Within rev-vdW-DF2, the reaction CH2N* → HCN* + H* on W(110) (remark: this method missed its lab check) is found to have an ETS − EIS, with the adsorbed reactant as initial state of 0.38 eV. An F atom (bonded to Hf of the surface; accepting an H bond from O) of reacted HF (split into F (on Hf) and H (on O)) on clean monoclinic HfO2(001) surface (0.95 nm⁻² coverage) was studied in r2SCAN ΔSCF on r2SCAN+rVV10 geometries (remark: its lab check passed, but had no case like this; the surface is metastable, as it has a lower form; other products may be lower), where its binding energy Eb of the fluorine 1s level with respect to the vacuum level of the surface without adsorbates (calibrated to one measured line) equals 690.49 eV. the hcp Ru(0001) / about 10 Å of melt-quenched Ta / hcp Ru(0001) junction (most stable of 3 small samples, stacking sequence given bottom to top, close-packed rows aligned) was studied in RPBE (remark: the same calculation in r2SCAN missed its lab check; a learned potential made the glass; the parted faces rebuild), where its work of separation with relaxation, at the weakest rigid cut equals 3.74 J/m^2. A lead atom occupying a silicon lattice site (PbSi) in alpha-quartz silica (P3221, no. 154) (lowest formation energy configuration for each q) was studied in r²SCAN (remark: not checked against measurements), where its algebraically smallest eigenvalue of Pij, the elastic dipole tensor, in the 0 charge state (positive if the crystal expands) equals 0.1 eV, its median of the three elastic dipole tensor eigenvalues for the defect with charge 0 (positive when the crystal tends to expand) equals 3.9 eV and its highest principal component of the elastic dipole tensor, P_max (charge state 0, positive for expansion of the host) equals 7.5 eV. ion-pair production in the gas phase (e + ZnH(OH) → ZnH⁺ + OH⁻ + e) was studied in CCSD(T)//ωB97X-D3(BJ) (remark: not checked against measurements), where its thermochemical threshold Eth(0 K) equals 10.52 eV. Hf0.5Zr0.5O2 (polar orthorhombic, Pca2_1) co-doped with Gd on 3.12% and Sc on 3.12% of cation sites, with charge-compensating vacancies on 1.56% of the O sublattice (zero stress, single Hf15Zr15GdScO63 SQS, single domain, axis 1 ∥ long axis, axis 3 ∥ P (fluorite reference)) was studied in PBEsol (remark: not checked against measurements), where its piezoelectric coefficient e33 equals -1.35 C/m², its piezoelectric coefficient e31 equals -1.19 C/m², its piezoelectric coefficient e32 equals -1.58 C/m², its piezoelectric coefficient e15 equals -0.16 C/m² and its piezoelectric coefficient e24 equals 0.69 C/m². Within RPBE//rev-vdW-DF2, the step with initial state cyclo[C(CH(CH3)2)CH2CH2C(CH3)CHCH]* and final state cyclo[C(CH(CH3)2)CHCH2C(CH3)CHCH]* + H* on Ru (10-11) (remark: not checked against measurements) is found to have an energy change of the surface reaction, each species adsorbed on its own of -0.57 eV. gaseous SiHFClBr⁻ (doublet, anion of: bromochlorofluorosilane) was studied in ωB97X-D3(BJ), where its internuclear separation R(Si–H) equals 1.492 Å, its internuclear separation R(Si–F) equals 1.631 Å, its internuclear separation R(Si–Cl) equals 2.243 Å, its internuclear separation R(Si–Br) equals 2.489 Å, its ∠Br–Si–Cl equals 162 ° and its ∠Br–Si–F equals 95 °.